Calculated properties

Task: estimate the rev-vdW-DF2//r2SCAN+rVV10 result for the reaction Cd* + 2 F* + 2 CO(g) → Cd vacancy + CdF2(CO)2(g) at a top Cd atom (originally bonded to 7 F) on CdF2(111) (1.50 nm² supercell) (remark: not checked against measurements).
Answer: overall reaction energy per atom removed 3.43 eV

Task: estimate the r2SCAN+rVV10 result for lone hafnium atom on a free-standing one-layer GaSe membrane with one missing Se atom in the top face (most stable binding configuration) (remark: a lower state that displaces an atom of the sheet isn't counted).
Answer: height above the sheet's mid-plane 0.38 Å, Bader charge of Hf 1.40 e, Hirshfeld moment of Hf 0.00 μB, net spin moment 0.0 μB, shortest Hf-Ga distance 2.50 Å and shortest Hf-Se distance 2.94 Å

Task: estimate the HSE06 on r2SCAN geometries result for an O atom (bonded to 1 In, 1 Ga and 1 Zn; 3.18 Å from the defect) at interstitial H (charge -1; as a hydroxyl; nearest metals Ga at 2.3 Å, Ga at 2.3 Å, Ga at 2.7 Å, In at 2.8 Å and In at 2.9 Å) in amorphous phase of In-Ga-Zn-O with 2:3:1 cation stoichiometry (remark: such values missed their lab check; a learned potential made the glass; metals trap two of the electrons, and in HSE06 such forms are almost never as stable as charge +1).
Answer: quadrupole coupling C_Q of ¹⁷O 4.91 MHz

Q: What does HISS give for an O vacancy in amorphous In-Ga-Sn-Zn oxide (In:Ga:Sn:Zn = 2:1:1:2) (mean over sites) (remark: a learned potential made the glass; not checked against measurements)?
A: The lowest single-hop barrier (charge +2, the vacancy moves) is 0.59 eV.

Task: estimate the CCSD(T)//ωB97X-D3(BJ) result for the appearance of Cl⁺ from gaseous WF2Cl4 under electron impact (co-products: WF2Cl3 + 2 e⁻) (remark: not checked against measurements; some of this molecule's thresholds have a large triples correction).
Answer: thermochemical threshold energy at 0 K 15.25 eV

Q: What does TASK give for missing O atom near the interface of amorphous ZrO2 with amorphous Al2O3 (distance to interface 1 = 3.2 Å, in a-ZrO2, Zr coordination number 3) (remark: one site in one model; the glass itself may hold the carrier; a lower structure may be missing; the same calculation in HSE06 missed its lab check)?
A: The transition level above valence band of amorphous ZrO2 (+2/0) is 4.05 eV.

Task: estimate the DFT-HSE06 result for a fluorine–scandium defect pair (F_O–Sc_Mg) in MgO (minimum-energy configuration at every charge state) (remark: the spin is unsure; the supercell may bias an open shell's anisotropy; not checked against measurements).
Answer: lowest principal value of the elastic dipole (positive if it expands the crystal) (charge 0) 9.4 eV, middle principal value of the elastic dipole (positive if it expands the crystal) (charge 0) 12.1 eV and highest principal value of the elastic dipole (positive if it expands the crystal) (charge 0) 19.9 eV

Q: What does ωB97M-V/SMD//B3LYP-D4 give for the fourth transition state in the aqueous cleavage of the Si-O bond of Si(OH)3-OAs(OH)2 (a cluster model of arsenic-doped oxide) by HF with HCl (3 further explicit waters, etchant at 1 mol/L, its parts already together, associative path; at this point: Si-O breaks)?
A: The Si-O Wiberg bond order (bond to the leaving group) is 0.18, the intrinsic atomic orbital charge on the central Si is 1.97 e and the intrinsic atomic orbital charge on the leaving O is -0.80 e.

Q: What does TASK give for a regular Ge-Ge bond with an added N atom near the GeO2/Ge(001) interface (z = 1.1 Å into Ge, with z = 0 at interface 1) (remark: one site in one model; the defect moves or rebonds away from this site; a nearby site is lower; a lower state of another sort isn't counted; includes a wider rearrangement of the stack; the same calculation in HSE06 missed its lab check)?
A: The transition level above valence band of Ge (+1/-1) is 0.15 eV.

Q: What does HISS + transition-state theory with a kT/h prefactor give for a regular Al-O bond near the interface of Al2O3 on GaN(0001) (1.1 Å into the amorphous Al2O3 from interface 2, the N face, (000-1), of GaN against Al2O3, total charge 0, reaction: Al-O + H2 → Al-H + H-O) (remark: one path at one site in one model; not checked against measurements)?
A: The log10 of the zero-point-corrected forward rate per second (at 125 °C) is -9.2, the log10 of the zero-point-corrected forward rate per second (at 400 °C) is 0.1, the log10 of the zero-point-corrected reverse rate per second (at 125 °C) is 8.3 and the log10 of the zero-point-corrected reverse rate per second (at 400 °C) is 10.4.

Task: estimate the rev-vdW-DF2 result for AlCl3 adsorbed on Al/Ni-terminated NiAl(110) precovered with 3.0 Me-amd per nm² (1.64 nm² cell, Me-amd: N,N'-dimethylacetamidinate) (remark: this method missed its lab check on clean surfaces).
Answer: adsorption energy (negative if bound) -0.89 eV

Q: What does r2SCAN+rVV10 give for the reaction O-H* + Ti(OEt)4 → O-Ti(OEt)3* + EtOH (first ligand exchange) on α-cristobalite SiO2(101) slab with 4.9 single Si–OH groups per square nanometer of surface (cell area 1.63 nm²)?
A: The highest occupied level of the slab (before the step, relative to vacuum) is -8.31 eV, the lowest unoccupied level of the slab (before the step, relative to vacuum) is -1.60 eV and the change in the cell's outward dipole (at the transition state, from the surface before the step) is 0.45 e Å.

Task: estimate the DFT-HSE06 result for interstitial O near the interface of SiO2 on the polar faces of 4H-SiC (5.0 Å into the amorphous SiO2 from interface 2, the C face, (000-1), of 4H-SiC against SiO2, bonded to 2 Si at charge 0, bonded to 2 Si at charge -2, Fermi level at the VBM of 4H-SiC, against O2 molecules) (remark: one site in one model; includes a wider rearrangement of the stack; the defect moves or rebonds away from this site; not converged with the cell's size; its depth differs with its charge; not checked against measurements).
Answer: formation energy (charge -2) 5.63 eV

Q: What does DD-RSH-CAM give for aluminum replacing hafnium in HfO2 [P4_2/nmc]?
A: The displacement of the Al atom from the lattice site (charge +1) is 0.30 Å.

Q: What does ωB97X-D3(BJ) (ωB97X-V for some structures) give for the gas-phase oxidative addition Ru(cymene) + Si2H6 → Ru(cymene)(SiH3)2 (cymene: p-cymene) (remark: a species has a lower, rearranged form; a species is a high-lying triplet, not what would really form)?
A: The reaction entropy at 298 K and 1 bar is -164.3 J/(mol K) and the zero-point contribution to the reaction enthalpy is 8.7 kJ/mol.

Task: estimate the transition-state theory on r2SCAN+rVV10 result for the reaction Si-O + H2 → Si-H + H-O of one molecule with one Si-O bond in amorphous Hf2Si2O5N2 (at one 1.63 Å bond picked for a low product, with the attacked Si bonded to 1 O and 3 N, and the leaving O to 1 Si and 2 Hf at angles of 123° and 126° to the bond) (remark: not checked against measurements; a learned potential made the glass; may be several orders of magnitude too high; the search is unsure in glasses with a metal; the highest of 2 saddles; a higher saddle may lie on the way; no tunnelling or back reaction).
Answer: log10 of the rate constant in s⁻¹ (once the molecule is beside the bond, 25 °C) -52.7 and log10 of the rate per bond in s⁻¹ (in equilibrium with the gas at 1 bar, 25 °C) -55.6

Q: What does r2SCAN with HSE06 band edges give for vanadium replacing dysprosium in C-type Dy2O3 (Wyckoff 24d, CN = 6 (O), d_avg = 2.28 Å) (remark: this method missed its lab check on levels)?
A: The zero phonon line (hole capture at charge 0) is 2.94 eV, the relaxation energy (hole capture at charge 0) is 1.11 eV, the mean phonon energy (hole capture at charge 0) is 59 meV, the lower bound on the Huang Rhys factor (hole capture at charge 0) is 18.9, the classical barrier to nonradiative capture (hole capture at charge 0) is 0.75 eV and the emission width at 300 K (hole capture at charge 0) is 0.67 eV.

Q: What does DFT-HSE06 give for a Sb_2O≡Ga• centre near the interface of Al2O3 on Ga-terminated GaSb(001) (depth 0.0 Å in GaSb from interface 1, upper cation-terminated GaSb(001)/Al2O3 interface) (remark: one site in one model; a metastable level; this method failed its lab check on Si and SiC; includes rebonding)?
A: The vertical level above valence band of GaSb (charge 0 to -1) is 0.80 eV, the relaxation energy after the vertical transition (charge 0 to -1) is 0.52 eV and the mass-weighted displacement ΔQ between the charge states (0/-1) is 6.0 amu^½ Å.

Q: What does DFT-r2SCAN give for O interstitial near the interface between Al2O3 and As-terminated In0.5Ga0.5As(001) (0.2 Å into the In0.5Ga0.5As from interface 1, the upper As-terminated (001) face of In0.5Ga0.5As against Al2O3, bonded to 1 Al + 1 As at charge +2, bonded to 1 Al + 1 As at charge 0, Fermi level at the VBM of In0.5Ga0.5As, against O2 molecules) (remark: one site in one model; includes a wider rearrangement of the stack; not checked against measurements)?
A: The formation energy (charge +1) is -2.42 eV and the formation energy (charge 0) is -2.76 eV.

Q: What does DFT-HSE06 give for a vacancy of Ge next to interstitial F in diamond-cubic Ge [Fd-3m] (at the measured lattice, charge 0, spin 1/2, about Cs symmetry, nucleus: Ge with 4 Ge at 2.45 Å, 4.0 Å from the atom with the most spin) (remark: sensitive to the k-mesh)?
A: The net spin on the atom (in its Voronoi cell) is 0.043 electrons, the net s spin on the atom (in its PAW sphere) is 0.006 electrons, the net p spin on the atom (in its PAW sphere) is 0.020 electrons and the net d spin on the atom (in its PAW sphere) is 0.002 electrons.

Task: estimate the DFT-r2SCAN result for Si self-diffusion along the Σ3 (112)[1-10] symmetric tilt grain boundary in diamond-cubic Si (charge state q = 0) (remark: not checked against measurements).
Answer: formation energy of the Si vacancy 3.35 eV and formation energy of the Si self-interstitial 2.43 eV

Task: estimate the PBEsol on r2SCAN geometries result for Sb on Ta's site in TaB2 [P6/mmm] (remark: not checked against measurements).
Answer: solution energy (against bulk Sb and bulk Ta) 7.27 eV

Q: What does r2SCAN+rVV10//rev-vdW-DF2 give for decomposition of Al(C2H5)F2* to AlF2* + C2H5* on D0₂₃-structured (I4/mmm) ZrAl3(110) with Al termination (remark: the same calculation in rev-vdW-DF2 missed its lab check; the top lies below the separated reactants or products)?
A: The activation barrier from the adsorbed reactant is 0.48 eV and the energy of the transition state relative to the gas-phase reactant is -1.85 eV.

Task: estimate the LAK on r2SCAN geometries result for In2O3:Cl (Ia-3, [Cl] = 4.8×10²⁰ cm⁻³, 1.04% of O sites) (periodic neutral impurities, r2SCAN lattice of the undoped host, spin-orbit coupling neglected) (remark: not checked against measurements).
Answer: Fermi level above the conduction band edge 0.810 eV

Q: What does LAK ΔSCF on r2SCAN geometries give for the O atom (of those within 4 Å) whose 1s level changes most at interstitial H (charge -1) in amorphous phase of In-Ga-Zn-O with 4:1:1 cation stoichiometry (remark: not checked against measurements; a learned potential made the glass; some sites aren't minima in HSE06; some sites include a lasting rearrangement of the glass; most sites probably have a lower form)?
A: The scatter (1σ) of the core-level O 1s binding-energy shift (over 28 sites) is 0.43 eV.

Q: What does DFT-r2SCAN give for vacancy-trapped bromine in W [Pm-3n] (lowest-energy W site, Br coordinated by 10 W)?
A: The vibrational energy ħω of Br in the fixed host (lowest of three modes) is 17 meV, the vibrational energy ħω of Br in the fixed host (middle of three modes) is 20 meV and the vibrational energy ħω of Br in the fixed host (highest of three modes) is 27 meV.

Q: What does harmonic transition-state theory on rev-vdW-DF2 give for the reaction Al(N(CH3)2)2(iPr-amd)* → Al(N(CH3)2)(iPr-amd)* + N(CH3)2* on Al-terminated Ni2Al3(10-11) (iPr-amd: N,N'-diisopropylacetamidinate) (remark: this method missed its lab check on barriers)?
A: The log10 of the forward rate constant in s⁻¹ (200 °C) is 8.9, the log10 of the forward rate constant in s⁻¹ (300 °C) is 9.7, the log10 of the forward rate constant in s⁻¹ (400 °C) is 10.2, the log10 of the backward rate constant in s⁻¹ (300 °C, per site at unit coverages) is 2.6 and the log10 of the reaction probability per collision from the gas (300 °C) is 0.0.

Q: What does r2SCAN+rVV10 + harmonic transition-state theory on rescaled r2SCAN geometries and vibrations give for F migration by the interstitial mechanism in Nb2N [P-31m] (in the fastest direction, within the (001) plane) (remark: not checked against measurements; the barrier for three-dimensional diffusion is at rougher settings; one hop wasn't confirmed by a DFT saddle, so a barrier may be higher)?
A: The log10 of the diffusivity in m²/s (100 °C) is -15.3, the log10 of the diffusivity in m²/s (400 °C) is -11.4, the log10 of the diffusivity in m²/s (800 °C) is -9.7, the activation energy of diffusion (Arrhenius slope at 400 °C) is 0.64 eV and the log10 of the diffusion prefactor D0 in m²/s (400 °C) is -6.7.

Task: estimate the DFT-r2SCAN result for Zr at the fcc Rh Σ5 (310)[001] symmetric tilt GB (lowest-energy site, one solute atom per 0.91 nm²).
Answer: shortest Zr-Rh distance from the solute 2.73 Å, Bader charge of the Zr solute 1.81 e and Voronoi volume of the Zr solute 17.1 Å³

Q: What does DFT-r2SCAN give for amorphous Cu50Ta50 (remark: not checked against measurements; a learned potential made the glass)?
A: The density is 13.54 g/cm³ and the rough bulk modulus is 190 GPa.

Task: estimate the rev-vdW-DF2 result for Ir–O bond cleavage in adsorbed IrO on Ir(100), leaving Ir* and O* (remark: this method missed its lab check; a much lower path may exist).
Answer: activation barrier from the adsorbed reactant 1.67 eV

Task: estimate the DD-r2SCAN result for a magnesium–zinc defect pair (Mg_Al–Zn_Al) in alpha-Al2O3 [R-3c] (minimum-energy configuration at every charge state) (remark: the supercell may bias an open shell's anisotropy; not checked against measurements).
Answer: slope of the formation energy with tensile biaxial strain in the (001) plane (charge -1, Fermi level at the valence band top) -381 meV/%, slope of the formation energy with tensile strain under uniaxial stress along [100] (charge -1, Fermi level at the valence band top, minimum over orientations) -145 meV/% and slope of the formation energy with tensile strain under uniaxial stress along [100] (charge -1, Fermi level at the valence band top, maximum over orientations) -123 meV/%